Calculated properties

compound  case  functional  remark  result
hydroxylated monoclinic HfO₂(1̄11) with 2.3 terminal and 2.3 bridging OH/nm²  reaction O-H* + O-Zr(NMe2)3* → (O)2Zr(NMe2)2* + HNMe2 (later ligand exchange; following O-H* + Zr(NMe2)4 → O-Zr(NMe2)3* + HNMe2; the grafted Zr is bonded to two O of the surface), 1.31 nm² slab cell  HSE06-D3(BJ)//r²SCAN+rVV10  r2SCAN+rVV10 missed its lab check on barriers; other bonds change too  activation energy of the reverse reaction starting from the adsorbed products 0.80 eV
otherwise H-covered Ge(001)-2×1  reaction SnH3* + H* → SnH2* + H2(g) (elimination from an adsorbed fragment; the group's H leaves with the other site's H) at the two atoms of one dimer (Ge-SnH3 and Ge-H), 2.56 nm² cell  HSE06-D3(BJ)//r²SCAN+rVV10 with a CCSD(T) cluster correction  not checked against measurements; the path's product lies well above the lowest  activation energy of the reverse reaction starting from the adsorbed products 0.17 eV
near-interface O vacancy in Al₂O₃/Al₀.₂₅Ga₀.₇₅N(0001)  1.1 Å into the amorphous Al2O3 from interface 1, the Ga face, (0001), of Al0.25Ga0.75N against Al2O3, total charge +2, reaction: H in the O vacancy + H on a nearby anion → the vacancy + H2  r2SCAN  one path at one site in one model; not checked against measurements  energy of the transition state relative to the final state 0.22 eV
β-phase Si₃N₄(0001) with mixed surface termination, 6.0 NH₂ plus 6.0 NH per nm²  etch step (*N)2(*NH)Si(NH2) + HF(g) → (*N)(*NH)SiF(NH2) + *NH (HF breaking the Si-N back bond (to *N)), lateral cell area of 1.50 nm²  rev-vdW-DF2//r²SCAN+rVV10  r2SCAN+rVV10 missed its lab check on barriers; a higher saddle may lie on the way  activation barrier in the reverse direction 1.07 eV
interfacial Ge dangling bond (Si₂Ge back-bonds) at SiO₂ on unstrained Si₀.₂₅Ge₀.₇₅(001)  0.9 Å into the Si0.25Ge0.75 from interface 1, total charge 0, reaction: Ge-H → H in one of that atom's back bonds  r2SCAN  one path at one site in one model; the products have a lower arrangement; the same calculation in HSE06 missed its lab check  energy of the transition state relative to the final state 0.18 eV; energy difference between final and initial states, E_f − Ei 1.37 eV
SiO₂/Si₀.₅Ge₀.₅(001) interface with the Si₀.₅Ge₀.₅ strained to Si  Si dangling bond (backed by two Si and one Ge, a centre of the Pb family) near the interface, 0.9 Å into the Si0.5Ge0.5 from interface 1, total charge 0, reaction: Si• + HF → Si-F + H  HSE06  one path at one site in one model; the released atom ends up bonded, not free; an end point may not be fully relaxed; more than one step, with one saddle converged; the path dips below its end; not checked against measurements  energy of the transition state relative to the final state 1.36 eV
H/Si(100)-(2×1) with H-Si-Si-H dimers  etch step (*Si)2(*SiH)SiH + Br(g) → (*Si)2(*SiH)Si• + HBr(g) (Br• taking H), periodic slab with a lateral area of 1.18 nm²  r²SCAN+rVV10  this method missed its lab check on barriers; a barrierless path may exist; a lower path may exist; semilocal DFT tends to lower or remove radicals' barriers; the product is barely a minimum; the saddle may be that of another motion  reverse barrier height measured from the adsorbed product state 0.00 eV; overall barrier height (greatest energy of any state above any preceding one, desorption steps included) 0.30 eV
pristine Al-Sn bond near the interface of non-crystalline Al₂O₃ on SnO(001)  0.7 Å into the SnO from interface 1, total charge 0, reaction: Al-Sn + HF → Al-F + H-Sn  RPBE  one path at one site in one model; may include a change elsewhere in the stack; more than one step, with one saddle converged; the end differs between HSE06 and r2SCAN; not checked against measurements  energy of the transition state relative to the final state 1.60 eV
pristine GaN(101̄0) surface  reaction WF6 → WF5* + F* (dissociative adsorption), 0.99 nm² slab cell  ωB97M-V//r²SCAN+rVV10  r2SCAN+rVV10 missed its lab check on barriers; a higher saddle may lie on the way; the saddle covers only a later part of the step; the saddle covers only part of the step  ΔE‡_rev 0.06 eV
Si dangling bond back-bonded to three C atoms near the SiO₂/4H-SiC(11̄00) interface  0.2 Å into the 4H-SiC from interface 1, total charge 0, reaction: Si• + H2O → Si-OH + H  RPBE  one path at one site in one model; the products have a lower arrangement; not checked against measurements  energy of the transition state relative to the final state 0.38 eV; energy difference between final and initial states, E_f − Ei 0.87 eV
SiO₂(101) (α-cristobalite, 4.9 single silanols/nm²)  reaction B-O-H* + AlMe3 → B-O-AlMe2* + CH4 (next cycle's ligand exchange; following O-H* + BCl3 → O-BCl2* + HCl and then O-BCl2* + H2O → O-BCl(OH)* + HCl and then O-BCl(OH)* + H2O → O-B(OH)2* + HCl; the grafted B is bonded to one O of the surface), periodic cell with a 1.63 nm² cross section  RPBE//r²SCAN+rVV10  r2SCAN+rVV10 missed its lab check on barriers; other bonds change too  Ea,rev (from adsorbed products) 1.83 eV
H-terminated 4H-SiC(0001̄) (one H per surface C atom)  etch step (*Si)CH3 + H(g) → *Si• + CH4(g) (H• breaking the last C-Si back bond, from the C side; once the site has reacted with 2 H2), periodic slab with a lateral area of 0.98 nm²  RPBE//r²SCAN+rVV10  r2SCAN+rVV10 missed its lab check on barriers; a lower path may exist; may include the relief of strain in an etched pit; on the hexagonally stacked one of this polytype's two terraces; semilocal DFT tends to lower or remove radicals' barriers  reverse barrier height measured from the adsorbed product state 3.23 eV